Computed values

Q: What does DFT-r2SCAN give for the (311) surface of Si [Fd-3m] (18.0 Å slab, with a stepped cut in a cell of 7.69 × 13.33 Å at 73°, on one of the slab's two faces, for the Si atom 0.97 Å below the outermost atom)?
A: The q_Bader is -0.18 e and the d_min(Si-Si) is 2.281 Å.